Task: estimate the HSE06 on r2SCAN geometries result for an O atom (bonded to 1 In, 1 Ga and 1 Zn at 1.83 to 2.18 Å) in amorphous InGaZnO4 (cooled at 270 K/ps) (defect-free, quenched sample 3) (remark: such values missed their lab check; a learned potential made the glass).
Answer: ¹⁷O quadrupolar coupling constant C_Q -4.56 MHz